DFT results

| formula | space group | functional | result |
|---|---|---|---|
| InCdIO6 | No. 163 | r²SCAN | hole mass (in the ab plane) 4.2 m_e; hole mass (along c) 2.7 m_e |
| intermetallic Zr6AgAu | No. 139 | r²SCAN | reflectance (450 nm) 55 %; reflectance (550 nm) 64 %; reflectance (633 nm) 65 %; reflectance (650 nm) 65 % |
| AsS | No. 19 | r²SCAN+rVV10 | mean Bader charge (As) 0.60 e; mean Bader charge (S) -0.60 e |
| AcOs2Si2 (actinium osmium silicide) | No. 139 | r²SCAN | interband ε2 (3 eV) 10; interband ε2 (5 eV) 9.8 |
| Mn2FeNiN (manganese iron nickel nitride) | No. 123 | r²SCAN | mean interband ε2 from 800 to 2500 nm 24 |
| BaSc2P4O14 | No. 2 | r²SCAN shifted to the HSE06 gap | refractive index at 589 nm (at 37° from c) 1.61; refractive index at 589 nm (at 37° from b) 1.63; refractive index at 589 nm (at 44° from a) 1.64 |
| Ba3Ir2NbO9 (barium iridium niobium oxide) | No. 194 | r²SCAN | electron mass (in the ab plane) 6.9 m_e; electron mass (along c) 2.7 m_e |
| CeScBr6 (cerium scandium bromide) | No. 162 | r²SCAN+rVV10 | magnetisation 0.042 T |
| Gd3RhAl3Ge2 (gadolinium rhodium aluminum germanide) | No. 189 | r²SCAN | reflectance (450 nm) 48 %; reflectance (550 nm) 48 %; reflectance (633 nm) 50 %; reflectance (650 nm) 50 % |
| CrLaO4Cl | No. 12 | r²SCAN shifted to the HSE06 gap | refractive index at 589 nm (along b) 2.01; refractive index at 589 nm (along c) 2.15; refractive index at 589 nm (perpendicular to the bc plane) 2.19 |
| Sc2VRu5B2 | P4/mbm | r²SCAN | plasma frequency 3.80 eV; rms Fermi velocity 3.40 ×10⁵ m/s; resistivity times mean free path 12.9 ×10⁻¹⁶ Ω m²; lowest plasma frequency 2.65 eV; highest plasma frequency 5.41 eV; resistivity times mean free path along best axis 6.84 ×10⁻¹⁶ Ω m² |
| intermetallic SrMg5Bi4 | No. 164 | HSE06 | theoretical least direct gap 0.67 eV; theoretical band gap with spin-orbit coupling 0.00 eV |
| NaNpO5P | No. 15 | r²SCAN | magnetisation 0.30 T |
| AuZrF6 (gold zirconium fluoride) | No. 2 | r²SCAN+rVV10 shifted to the HSE06 gap | refractive index at 589 nm (at 51° from a) 1.58; refractive index at 589 nm (at 37° from b) 1.70; refractive index at 589 nm (at 26° from c) 1.73 |
| Co3Ni2Ir6 | P-1 | r²SCAN | mean Bader charge (Co) 0.47 e; mean Bader charge (Ni) 0.20 e; mean Bader charge (Ir) -0.30 e |
| intermetallic LaSn5 | No. 71 | r²SCAN | formation energy -0.34 eV per atom |
| SrPt2P (strontium platinum phosphide) | No. 180 | r²SCAN | field gradient Vzz (Sr) -6.93 ×10²¹ V/m²; field gradient's asymmetry (Sr) 0.97; quadrupole coupling size (Sr) 51.1 MHz; highest NQR line (Sr) 7.83 MHz; field gradient Vzz (P) 1.63 ×10²¹ V/m²; field gradient's asymmetry (P) 0.55 |
| Rb2(C6HO4Cl2)2(C6H2O4Cl2)·6H2O | No. 2 | r²SCAN+rVV10 | elastic constant (C44) 7.0 GPa; elastic constant (C55) 8.2 GPa; elastic constant (C66) 16.8 GPa; elastic constant (C14) -0.6 GPa; elastic constant (C15) 9.5 GPa; elastic constant (C16) -1.9 GPa |
| CsN3S2O4 | No. 14 | r²SCAN+SOC | valence spin splitting 0.00 meV; valence spin splitting coefficient α 0.00 eV Å; conduction spin splitting 0.00 meV; conduction spin splitting coefficient α 0.00 eV Å |
| Ba2TeO5 | No. 15 | r²SCAN shifted to the HSE06 gap | onset of direct absorption at 1 per μm 4.70 eV; theoretical onset above band gap 0.37 eV; onset of direct absorption at 10 per μm 5.37 eV; direct absorption at 589 nm 0.00 per μm; efficiency of an ideal solar cell 0.5 μm thick by direct absorption 0.0 % |
| NaMg4V3O12 | I-42d | r²SCAN | nearest neighbours (V–O) 1.71 Å; nearest neighbours (Mg–O) 2.02 Å; nearest neighbours (Na–O) 2.35 Å |
| FeLiGe2O6 | No. 15 | r²SCAN+U | shear modulus 52.5 GPa; Young's modulus 132 GPa; Poisson ratio 0.26; density 4.63 g/cm³; hydrostatic bulk modulus 79.9 GPa; universal anisotropy index 1.6 |
| Cs2KPmCl6 | P21/c | r²SCAN+rVV10 | field gradient Vzz (Cs) 2.65 ×10²¹ V/m²; field gradient's asymmetry (Cs) 0.80; quadrupole coupling size (Cs) 0.220 MHz; highest NQR line (Cs) 0.044 MHz; field gradient Vzz (K) -0.25 ×10²¹ V/m²; field gradient's asymmetry (K) 0.82 |
| intermetallic V4Mn3Fe | No. 47 | r²SCAN | colour CIELAB (L*) 75; colour CIELAB (a*) 1; colour CIELAB (b*) 0.00; colour CIELAB (C*) 1 |